Within r²SCAN, an O atom (bonded to 1 In, 1 Ga and 2 Zn; 2.95 Å from the defect) at interstitial H (charge -1; as a hydroxyl; nearest metals Zn at 2.4 Å, Zn at 2.4 Å, In at 2.5 Å, Ga at 2.6 Å and In at 2.6 Å) in amorphous InGaZnO4 (cooled at 270 K/ps) (remark: not checked against measurements; a learned potential made the glass; metals trap two of the electrons, and in HSE06 such forms are almost never as stable as charge +1; without the cell's charged background, about 0.2 eV higher per unit of positive charge; with the core hole its sign may differ) is found to have an initial-state contribution to the O 1s binding energy shift from the average over O atoms in the defect-free film of 0.12 eV and an initial-state ΔBE(O 1s) vs. the same atom without the defect of -0.05 eV.